crystal, symmetry, case, functional, remark, result
monoclinic HfZrO4 (HZO), "Pc, no. 7", "Al(Hf), polar orthorhombic phase, Hf and Zr in alternate (001) planes, charge +1, spin 1, about C1 symmetry, nucleus: Al with 5 O at 1.84 to 1.94 Å, part of the defect, 1.94 Å from the atom with the most spin", PBEsol on HSE06 geometries, "a lower, rearranged state exists; the isotropic part lacks core polarization", ²⁷Al Fermi contact coupling A_iso -13.2 MHz; ²⁷Al dipolar hyperfine coupling b (A∥ = a_iso + 2b) -0.24 MHz
W substituting for Ti in amorphous Ti35Al15N50, -, arithmetic mean over sites, r2SCAN meta-GGA, a learned potential made the glass, "W Bader charge 1.64 e; VB(W) 14.0 Å^3; W magmom 0.0 Bohr magnetons; d_min(W–X), X = any neighbouring atom 1.96 Å"
"bare CoSi2(111), ending in a Si-Co-Si trilayer", -, "Pt atom (bonded to 8 C) of intact adsorbed Pt(MeCp)Me3, coverage 0.91 per nm²", r2SCAN ΔSCF on r2SCAN+rVV10 geometries, "its lab check passed, but had no case like this; its calibration, in a metal, may not carry over; a charge-transfer final state, so the main line may lie higher; less sure for a transition metal in a compound", "Pt 4f7/2 binding energy (referenced to the Fermi level, calibrated to one measured line) 73.59 eV"
rock-salt tin monophosphide, "Fm-3m, no. 225", -, TASK, not checked against measurements, "resistivity–mean free path product, constant-λ approximation 9.33 ×10⁻¹⁶ Ω m²"